DFT results

We ran r²SCAN+rVV10 on trigonal Hg1 Mn1 Se2 (P3m1) and found that its distance between the nearest manganese and selenium atoms is 2.48 angstrom and its distance between the nearest mercury and selenium atoms is 3.21 angstrom.

When hexagonal Al3 Ge2 Sc3 Zn1 (P-62m) is calculated with r²SCAN, the small-sphere absorption in water over the 400–700 nm range is 11 μm²/μm³ and the small-sphere absorption in water over the 700–1350 nm range is 3.9 μm²/μm³.

When monoclinic Au3 Ba3 In8 (C2/m) is calculated with r²SCAN, the 5p-projected electron count per Ba site in the occupied bands is 5.9, the mean energy of the filled barium 5p states measured from the Fermi level is -13.85 eV, the 5d-projected electron count per Au site in the occupied bands is 9.6, the mean energy of the filled gold 5d states measured from the Fermi level is -4.66 eV, the 5s-projected electron count per In site in the occupied bands is 1.3 and the mean energy of the filled indium 5s states measured from the Fermi level is -5.34 eV.

When Ca2Rh3PdGe4 (P-4m2) is calculated with r²SCAN, the unscreened plasma frequency is 4.00 eV, the root-mean-square Fermi velocity is 4.14 ×10⁵ m/s, the ρ·λ is 13.7 ×10⁻¹⁶ Ω m², the minimum plasma frequency is 2.89 eV, the maximum plasma frequency is 4.46 eV and the figure of merit ρλ along the optimal transport axis is 11.1 ×10⁻¹⁶ Ω m².

When monoclinic Hf4 Mo1 S1 (C2/m) is calculated with r²SCAN, the V<sub>zz</sub>(Mo) is 12.8 ×10²¹ V/m², the Mo-site field-gradient asymmetry parameter is 0.89, the magnitude of e²qQ/h at the Mo site is 6.81 MHz, the highest ν<sub>NQR</sub>(Mo) is 1.83 MHz, the V<sub>zz</sub>(S) is -2.85 ×10²¹ V/m² and the S-site field-gradient asymmetry parameter is 0.48.

When monoclinic RbCe(SO<sub>4</sub>)<sub>2</sub>·H<sub>2</sub>O (P2<sub>1</sub>/c) is calculated with r²SCAN+U, the n-type DOS effective mass is 38 m_0, the N<sub>c</sub> at 300 K is 5.8e+21 cm^-3, the energy offset of the next same-spin conduction band is 0.00 eV, the exchange splitting between the conduction band minima of the two spin channels is 0.89 eV, the hole density-of-states effective mass is 23 m_0 and the valence band effective density of states N<sub>v</sub> at 300 K is 2.7e+21 cm^-3.

We ran r²SCAN+U on monoclinic O8 Ti1 V3 (Cc) and found that its shear modulus of elasticity is 61.5 GPa, its E is 165 GPa, its Poisson coefficient is 0.34, its density is 3.92 g/cm3, its B is 168 GPa and its A^U is 0.19.

When monoclinic C<sub>8</sub>H<sub>5</sub>LiO<sub>4</sub> (P2<sub>1</sub>/c) is calculated with r²SCAN+rVV10, the single-crystal elastic constant C44 is 15.4 GPa, the single-crystal elastic constant C55 is 13.3 GPa, the single-crystal elastic constant C66 is 23.8 GPa, the single-crystal elastic constant C15 is 12.4 GPa, the single-crystal elastic constant C25 is 5.3 GPa and the single-crystal elastic constant C35 is 6.2 GPa.